Calculated properties

rock salt AgF was studied in HSE06, where its theoretical band gap equals 1.49 eV. In experiments on it, the band gap is 2.8 eV. Within HSE06, KCrV₂O₇ [P2/c, monoclinic] is found to have a theoretical band gap of 3.16 eV. KLi₂Sb [Pmmn, orthorhombic] was studied in HSE06, where its theoretical band gap equals 1.54 eV. pyrite-type RuS₂ [Pa-3, cubic] was studied in HSE06, where its theoretical band gap equals 1.73 eV. When RuS2 (Pa-3) is measured, the band gap is 1.4 eV. Nd₂MgZnAs₂O₂ [P-4m2, tetragonal] was studied in HSE06 (remark: 4f levels left out), where its theoretical band gap equals 1.78 eV. Within HSE06, Ca₄AsCl₅ [C2/m, monoclinic] is found to have a theoretical band gap of 2.60 eV. Na2BaSi2O6 [P21] was studied in HSE06, where its theoretical band gap equals 6.07 eV. KLiTiF₆ [Pnma, orthorhombic] was studied in HSE06, where its theoretical band gap equals 6.93 eV.